{"compound": "4H-SiC", "space_group": "P6₃mc, #186", "system": "aluminum dopant on a silicon site paired with a vanadium dopant on a silicon site, most stable geometry for each charge state", "method": "DD-r2SCAN", "remark": "the pair may not be bound; not checked against measurements", "lowest eigenvalue of the elastic dipole tensor in charge state -2, with the Fermi level at the VBM (positive for lattice expansion) [eV]": 14.1, "intermediate principal double-force moment of the defect (elastic dipole, positive = expansive), charge -2, Fermi level at the top of the valence band [eV]": 14.1, "largest elastic dipole eigenvalue at charge -2, Fermi energy at the valence-band maximum (positive if the lattice expands) [eV]": 17.3}